Formula	Space group	Case	Functional	Computed band gap [eV]
HfFePtAl	No. 216	-	HSE06 hybrid DFT	0.00
Pt7Au2	No. 162	(0001) slab, film 6.9 angstroms in thickness	TM	0.00